HSE06 predicts that a Si vacancy with added 3 H near the interface of SiO2 on the polar faces of 4H-SiC (0.7 Å deep in 4H-SiC, interface 1, Si-face (0001) 4H-SiC/SiO2) (remark: one site in one model; includes a wider rearrangement of the stack; its rebonding leaves an atom further out short of a bond; a broken-symmetry spin state; not checked against measurements) has an E_B (positive = exothermic binding) from 3 atomic H, same charge -1 on both sides of the reaction of 12.31 eV.